Calculated properties

Q: What does r2SCAN give for monoclinic Rb₂GaAlSn₄ (C2)?
A: The magnetic moment is 0.0 μB/atom.

Task: estimate the r2SCAN result for hexagonal PtS (P6₂22).
Answer: formation energy -0.2 eV/atom
When PtS (cooperite, P42/mmc) is measured, the formation enthalpy is -81.6 kJ/mol, or -0.423 eV/atom.

Q: What does r2SCAN give for orthorhombic KCaHF₂ (Pnma)?
A: The magnetic moment is 0.0 μB/atom.

Task: estimate the r2SCAN result for ZnHfF6 (R-3).
Answer: density 5.11 g/cm³, energy above competing phases 10 meV/atom and cohesive energy 5.15 eV/atom

Q: What does r2SCAN give for WRuOs (Cmcm)?
A: The density is 18.17 g/cm³, the energy above competing phases is 40 meV/atom, the cohesive energy is 7.47 eV/atom and the states at Fermi level is 0.72 per eV per atom.

Task: estimate the r2SCAN result for double perovskite La₂MgHfO₆.
Answer: formation energy -3.6 eV/atom

Q: What does phonons alone in r²SCAN, at 300 K give for hexagonal Nb₄As₃Se (P6̄m2) (spin-orbit: if heavy)?
A: The phonon-limited resistivity at 300 K in r2SCAN, with any correction for spin-orbit coupling is 24.59 μΩ cm and the mean free path of electrons at 300 K in r2SCAN, with any correction for spin-orbit coupling is 10.4 nm.

Task: estimate the strained cells' levels (r²SCAN, without spin-orbit coupling) result for triclinic WRe₂Te₄ (P1̄) (temperature: 600, bands: hse06, carriers: electrons, doping: 19).
Answer: electrons' deformation potential 0.8 eV

Q: What does r2SCAN give for AgNiCoO4 (P2/m)?
A: The magnetic moment is 0.0 μB/atom.

Task: estimate the r2SCAN result for Ta3V2Ir5Ge5 (I-4m2).
Answer: density 12.65 g/cm³, energy above competing phases 11 meV/atom and cohesive energy 6.52 eV/atom

Task: estimate the r²SCAN+U result for orthorhombic AlIr₅V₆O₂₄ (Imm2).
Answer: bulk modulus 112 GPa

Task: estimate the r2SCAN result for monoclinic NbO₂ (C2/m).
Answer: formation energy -2.7 eV/atom
Experimentally, NbO2 (I41/a) has a formation enthalpy of -796.2 kJ/mol (298 K).

Task: estimate the r2SCAN result for the (001) surface of TaWSi4 (P4/nmm).
Answer: work function 4.3 eV

Q: What does r2SCAN give for rhombohedral MoSi₂N₄ (R3m)?
A: The computed least direct gap is 2.23 eV.

Task: estimate the HSE06 result for NaGe3N4 (Aea2).
Answer: computed band gap 3.6 eV

Q: What does HSE06 with independent particles give for tetragonal AgCu₂TaSe₄ (P4̄2m) (wavelength: 193)?
A: The absorption coefficient at 193 nm on HSE06's bands is 60.04 per μm and the electronic permittivity by independent particles on HSE06's bands is 6.34.

Q: What does r2SCAN give for hexagonal Hf₂TaN₃ (P6₃/mmc)?
A: The magnetic moment is 0.0 μB/atom.

Task: estimate the r²SCAN+U result for hexagonal VO (P6₃/mmc) (temperature: 300).
Answer: share of the heat-carrying phonons' scattering that is by four-phonon collisions at 300 K by the Boltzmann equation in r2SCAN+U 8.4 %, free path beyond which half of the heat is carried at 300 K by the Boltzmann equation in r2SCAN+U 117.8 nm and rise in the lattice thermal conductivity in r2SCAN+U at 300 K with one isotope of each element 0.1 %

Q: What does r2SCAN give for Sn4TeSe7 (R3m)?
A: The formation energy is -0.4 eV/atom.

Q: What does r2SCAN give for TiW3C3 (Pm-3m)?
A: The density is 13.48 g/cm³, the cohesive energy is 7.60 eV/atom and the states at Fermi level is 0.366 per eV per atom.

Task: estimate the r2SCAN result for trigonal HfNb₃C₄ (P3̄m1).
Answer: shear modulus 177 GPa and Young's modulus 442 GPa

Q: What does Boltzmann equation in r²SCAN+U give for rhombohedral VSiO₃ (R3̄) (temperature: 300) (remark: without scattering by spins)?
A: The mean lattice thermal conductivity in r2SCAN+U at 300 K is 32.4 W/(m K), the lattice thermal conductivity in its worst direction at 300 K by the Boltzmann equation in r2SCAN+U is 31.30 W/(m K) and the ratio of the best direction's lattice thermal conductivity to the worst's at 300 K by the Boltzmann equation in r2SCAN+U is 1.05.

Task: estimate the PBE0 result for cubic RaHfO₃ (Pm3̄m).
Answer: band gap by PBE0 5.97 eV

Task: estimate the PBEsol result for orthorhombic Yb₂GaSi (Amm2).
Answer: density 8.23 g/cm³, energy above competing phases 28 meV/atom and states at Fermi level 1.36 per eV per atom